We ran GGA-PBEsol on a Vac_Au⁰ center in tetragonal Ba-Sr-Au compound Ba₂SrAu (P4/mmm, #123) (32-atom cell, μ_i = μ_i(pure element)) (remark: doubtful) and found that its formation energy is 1.51 eV. We ran TM on a Vac_Ti⁰ center (next to 8 Ti) in tetragonal Ti-Nb-Au compound Ti₅Nb₂Au (I4/mmm, #139) (32-atom cell, μ_i = μ_i(pure element)) (remark: doubtful: it includes the strain energy of another functional's geometry) and found that its formation energy is 1.62 eV.